Computed values

| compound | space group | case | method | remark | result |
|---|---|---|---|---|---|
| double perovskite Ca2ScNbO6 | - | holes | r²SCAN + spin-orbit coupling | The holes are so heavy that they may hop rather than move in bands, which the calculation assumes | S at carrier concentration 1e+18 cm⁻³ and T = 300 K 788 μV/K; S at carrier concentration 1e+19 cm⁻³ and T = 300 K 590 μV/K; S at carrier concentration 1e+20 cm⁻³ and T = 300 K 395 μV/K; S at carrier concentration 1e+21 cm⁻³ and T = 300 K 213 μV/K |
| Y2MgZrO6 | P21/c | 600 K | r2SCAN | - | phonon frequency below which 50% of the heat is carried for a grain size of 100 nm 74 cm^-1; phonon frequency below which 90% of the heat is carried for a grain size of 100 nm 344 cm^-1 |
| ordered Ba0.5Ca0.5Te2 | P4/nbm | - | r²SCAN+rVV10 | - | root-mean-square displacement of Ba along one axis at 0 K 0.041 Å; root-mean-square displacement of Ca along one axis at 0 K 0.057 Å; root-mean-square displacement of Te along one axis at 0 K 0.043 Å |
| ZnCr5Se8 | F-43m | - | r2SCAN | - | root-mean-square displacement of Zn along one axis at 0 K 0.047 Å; root-mean-square displacement of Cr along one axis at 0 K 0.044 Å; root-mean-square displacement of Se along one axis at 0 K 0.042 Å |
| AgTeSe3 | C2/m | holes | r²SCAN + spin-orbit coupling | The undoped crystal's own electrons and holes change the coefficient by 10 μV/K or more up to 10²⁰ per cm³ at 300 K, up to 10²⁰ at 600 K and up to 10²¹ at 900 K, and the second set's often at heavier doping and lower temperature too. Those values, of which some even have their sign reversed, hang on the overlap, and on giving electrons and holes the same relaxation time. r2SCAN can close a real gap. HSE06 gives these bands a gap of 0.16 eV | S at carrier concentration 1e+18 cm⁻³ and T = 600 K -35 μV/K; S at carrier concentration 1e+19 cm⁻³ and T = 600 K -31 μV/K; S at carrier concentration 1e+20 cm⁻³ and T = 600 K 6 μV/K; S at carrier concentration 1e+21 cm⁻³ and T = 600 K 38 μV/K |
| La2CuS4 | P21/c | - | r2SCAN | - | highest phonon frequency ω_max 463 cm^-1; phonon band centre 178 cm^-1; first-moment Debye temperature 341 K; largest phonon band gap 125 cm^-1; zero-point energy 33.1 meV/atom; heat capacity per unit mass at constant volume and 298 K 0.345 J/(g K) |
| Ca2PdF6 | Cmce | holes | r²SCAN + spin-orbit coupling | The undoped crystal's own electrons and holes change the coefficient by 10 μV/K or more up to 10¹⁸ per cm³ at 900 K, and the second set's often at heavier doping and lower temperature too. Those values hang on the gap, and on giving electrons and holes the same relaxation time. r2SCAN usually makes a gap too narrow. HSE06 gives these bands a gap of 3.76 eV; The holes are so heavy that they may hop rather than move in bands, which the calculation assumes | maximum power factor per unit relaxation time (PF/τ) at room temperature 0.48 ×10¹⁰ W/(m K² s); maximum power factor per unit relaxation time (PF/τ) at 600 K 0.25 ×10¹⁰ W/(m K² s); maximum power factor per unit relaxation time (PF/τ) at 900 K 0.17 ×10¹⁰ W/(m K² s) |
| BeCN2 | Cm | - | r²SCAN and r²SCAN+rVV10 | signs depend on the cell's orientation | ionic contribution to the electro-optic coefficient r42 -2.09 pm/V; ionic contribution to the electro-optic coefficient r23 -1.60 pm/V; ionic contribution to the electro-optic coefficient r33 1.27 pm/V; ionic contribution to the electro-optic coefficient r11 -0.97 pm/V; ionic contribution to the electro-optic coefficient r62 0.65 pm/V; ionic contribution to the electro-optic coefficient r21 0.23 pm/V |
| MnP-type FeAs | Pnma | - | r2SCAN | may be too low, without LO-TO splitting | highest phonon frequency ω_max 321 cm^-1 |
| RbSnIO6 | P6322 | holes | HSE06 + spin-orbit coupling | The holes are so heavy that they may hop rather than move in bands, which the calculation assumes | S at carrier concentration 1e+18 cm⁻³ and T = 300 K 714 μV/K; S at carrier concentration 1e+19 cm⁻³ and T = 300 K 516 μV/K; S at carrier concentration 1e+20 cm⁻³ and T = 300 K 320 μV/K; S at carrier concentration 1e+21 cm⁻³ and T = 300 K 137 μV/K |
| SrAu3In3 | Pmmn | - | r2SCAN | - | vibrational Helmholtz free energy at 50 K 15 meV/atom; vibrational Helmholtz free energy at 100 K 6 meV/atom; vibrational Helmholtz free energy at 200 K -28 meV/atom; vibrational Helmholtz free energy at 298 K -73 meV/atom; vibrational Helmholtz free energy at 600 K -257 meV/atom; vibrational Helmholtz free energy at 1000 K -560 meV/atom |
| MnTa2S6 | P-1 | - | r²SCAN+U+rVV10 and HSE06 | - | highest infrared-active longitudinal optical mode frequency 428 cm^-1 |